Calculated properties

Task: estimate the DFT (PBEsol) result for the Mn<sub>Cu</sub> defect in Co3 Cu3 Nb1 Ta1 (space group P-6m2, no. 187) (Mn doping level: 16.7%).
Answer: average DOS within approximately ±0.4 eV of the Fermi level 0.692 states/eV per atom

Task: estimate the DFT (PBEsol) result for the (110) surface of BaCuInH6 (space group F-43m) (10.8 Å film).
Answer: E<sub>vac</sub> − E<sub>F</sub> 3.86 eV